Simulation summary

Q: What does r2SCAN give for hcp Ru(11-20) roughened by a half-monolayer strip of its own atoms between two straight steps (steps about 14.1 Å apart, 120 Å² surface cell) (remark: not checked against measurements)?
A: The fraction of reflected electrons that keep their in-plane wavevector is 0.38 and the fraction of electrons reflected into another band is 0.50.

Task: estimate the r2SCAN result for fcc Cu(100) with 0.75 ML of Cu adatoms on random lattice sites (averaged over 2 configurations, surface cell area 102 Å²) (remark: not checked against measurements).
Answer: fraction of reflected electrons that keep their in-plane wavevector 0.55 and fraction of electrons reflected into another band 0.00